DFT results

Within RPBE//r2SCAN+rVV10, the reaction O-H* + WF6 → O-WF5* + HF (first ligand exchange) on dried amorphous SiO2, with strained, exposed Si and 1.4 free OH per nm² (1.45 nm² surface cell) (remark: r2SCAN+rVV10 missed its lab check on barriers; may bind too strongly, as part of the slab is held; one patch of a glass that a learned potential made) is found to have a transition-state energy above the adsorbed reactants of 0.95 eV and an overall Ea (max. rise from any state to a later state, incl. desorption) of 1.32 eV. a shorted capacitor of wurtzite Al0.67Sc0.33N (0001) on Ti-ended TiN(111) and under W(110) (8 cation planes thick, ordered alloy with zigzag chains of the rarer cation, rock-salt TiN and bcc W strained to fit the film, abrupt single-domain model, polarized toward the top interface) was studied in LDA on r2SCAN+rVV10 geometries (remark: not checked against measurements; the bottom electrode is strained by up to 5.6%), where its E⊥ in the film (normal to the film plane, negative if opposing P) equals 3.9 MV/cm. Within HSE06-D3(BJ)//r2SCAN+rVV10, the reaction AsH3(g) → AsH2* + H* (dissociative adsorption) at the two atoms of one dimer (bare As and bare As) on adsorbate-free AlAs(001)-c(4×4)β (the block's centre dimer, cell area 1.28 nm²) (remark: r2SCAN+rVV10 missed its lab check on barriers) is found to have a transition-state energy above the adsorbed reactants of 1.73 eV, a relative energy of the TS (separated reactants = 0) of 1.30 eV and a largest energy rise from any state to any later state along the reaction coordinate of 1.73 eV. the second saddle point on the path by which HF and H3O⁺ together cleave the Sc–N bond of the ScN model compound ScF2(H2O)-NHSc(OH)2(H2O) in water (3 further explicit waters, etchant at 1 mol/L, its parts already together, a path on which the metal first binds the new group; at this point: Sc-N breaks and H transfer) was studied in ωB97M-V/SMD//B3LYP-D4, where its WBI(Sc–N_leaving) equals 0.11, its IAO partial charge of the central Sc equals 1.48 e and its IAO charge q(N) of the leaving atom equals -1.00 e. Within HSE06, Si_i migration in cubic BAs (path: the lowest for long-range travel, charge 0) (remark: a rival form or path lies close; not checked against measurements) is found to have a migration volume (positive if pressure raises the barrier) of -1.9 Å³, a strain derivative of the migration barrier for biaxial strain in the (001) plane (tensile positive), minimum over orientations of -25 meV/%, a rate of change of the diffusion barrier with equibiaxial tensile strain in the (001) plane, highest value over orientations of 130 meV/%, a minimum strain derivative of the migration barrier over orientations, uniaxial stress along [110] (tensile strain positive) of -115 meV/% and a max. dE_m/dε over orientations (uniaxial stress ∥ [110], tensile ε > 0) of 92 meV/%. Within r2SCAN, IrSi (No. 62) (MnP structure with b < a < c, under uniaxial tensile stress in the [010] direction) (remark: past the first instability in r2SCAN) is found to have an interatomic distance of the most elongated Ir-Si neighbor pair at 30% strain in tension of 2.860 Å. The bound F–vacancy pair, with the vacancy on the Si site, in VSi2 (No. 180) (F neighbouring 2 V and 4 Si, vacancy creation included, F from HF precursor giving off H2, Si removed to its elemental phase) was studied in r2SCAN+rVV10 on rescaled r2SCAN geometries (remark: not checked against measurements), where its energy of solution ΔE_sol (ZPE not included) equals 3.34 eV and its solution energy E_sol with r²SCAN ZPE equals 3.27 eV. Within r2SCAN on r2SCAN+rVV10 geometries, the 180° domain wall on (11-20) in wurtzite Al0.583Lu0.417N (the armchair inversion boundary, one random arrangement of 240 sites) (remark: not checked against measurements) is found to have a domain wall energy of 187 mJ/m² and a mean energy barrier for one-step propagation of a planar domain wall of 173 mJ/m².